DFT results

PBEsol on HSE06 geometries predicts that substitutional vanadium on the hafnium site in baddeleyite-type HfO2 (charge 0, spin 1/2, about C1 symmetry, nucleus: Hf with 7 O at 2.04 to 2.24 Å, 3.39 Å from the atom with the most spin) (remark: hardly checked against measurements for such a metal; the isotropic part lacks core polarization) has an isotropic component of the ¹⁷⁷Hf hyperfine tensor of 14.7 MHz and a ¹⁷⁷Hf anisotropic hyperfine parameter b (A∥ = a + 2b) of 0.62 MHz.